DFT results

According to DFT (r2SCAN), Ba11Os4O24 (I41/a) has a mean atoms-in-molecules (AIM) charge on Ba of 1.60 e, a mean atoms-in-molecules (AIM) charge on Os of 2.63 e and a mean atoms-in-molecules (AIM) charge on O of -1.17 e.
At the DFT (r2SCAN) level, YbHf2H7 (I4mm) shows a mean atoms-in-molecules (AIM) charge on Yb of 1.49 e, a mean atoms-in-molecules (AIM) charge on Hf of 1.77 e and a mean atoms-in-molecules (AIM) charge on H of -0.72 e.
According to r2SCAN+rVV10, AgBi4Te7 (P-3m1) has a mean atoms-in-molecules (AIM) charge on Ag of 0.22 e, a mean atoms-in-molecules (AIM) charge on Bi of 0.75 e and a mean atoms-in-molecules (AIM) charge on Te of -0.46 e.
At the DFT (r2SCAN) level, Ca₂Ag₂Al₃ (No. 12) shows a mean atoms-in-molecules (AIM) charge on Ca of 1.34 e, a mean atoms-in-molecules (AIM) charge on Ag of -1.61 e and a mean atoms-in-molecules (AIM) charge on Al of 0.18 e.
According to r2SCAN+rVV10, HfF₄·3H₂O (No. 14) has a mean atoms-in-molecules (AIM) charge on Hf of 2.91 e, a mean atoms-in-molecules (AIM) charge on O of -1.26 e, a mean atoms-in-molecules (AIM) charge on H of 0.65 e and a mean atoms-in-molecules (AIM) charge on F of -0.76 e.
According to DFT (r2SCAN), RaGeTeO₆ (No. 188) has a mean atoms-in-molecules (AIM) charge on Ra of 1.74 e, a mean atoms-in-molecules (AIM) charge on Ge of 2.52 e, a mean atoms-in-molecules (AIM) charge on Te of 3.40 e and a mean atoms-in-molecules (AIM) charge on O of -1.28 e.
At the r2SCAN+rVV10 level, Rb₂SrSn₂Te₄ (No. 12) shows a mean atoms-in-molecules (AIM) charge on Rb of 0.79 e, a mean atoms-in-molecules (AIM) charge on Sr of 1.47 e, a mean atoms-in-molecules (AIM) charge on Sn of 0.51 e and a mean atoms-in-molecules (AIM) charge on Te of -1.01 e.
According to DFT (r2SCAN), ScPd5Te (P4/mmm) has a mean atoms-in-molecules (AIM) charge on Sc of 1.68 e, a mean atoms-in-molecules (AIM) charge on Pd of -0.38 e and a mean atoms-in-molecules (AIM) charge on Te of 0.21 e.
According to r2SCAN+U+rVV10, AgMn₅Cl₁₂ (No. 12) has a mean atoms-in-molecules (AIM) charge on Ag of 0.83 e, a mean atoms-in-molecules (AIM) charge on Mn of 1.45 e and a mean atoms-in-molecules (AIM) charge on Cl of -0.67 e.
At the r2SCAN+U level, MgVSi₂O₆ (No. 15) shows a mean atoms-in-molecules (AIM) charge on Mg of 1.77 e, a mean atoms-in-molecules (AIM) charge on V of 1.56 e, a mean atoms-in-molecules (AIM) charge on Si of 3.33 e and a mean atoms-in-molecules (AIM) charge on O of -1.66 e.
According to r2SCAN+U+rVV10, TlCr₂Cl₆ (No. 11) has a mean atoms-in-molecules (AIM) charge on Tl of 0.79 e, a mean atoms-in-molecules (AIM) charge on Cr of 1.55 e and a mean atoms-in-molecules (AIM) charge on Cl of -0.65 e.
At the r2SCAN+U+rVV10 level, TlMn₃Br₈ (No. 166) shows a mean atoms-in-molecules (AIM) charge on Tl of 0.86 e, a mean atoms-in-molecules (AIM) charge on Mn of 1.35 e and a mean atoms-in-molecules (AIM) charge on Br of -0.62 e.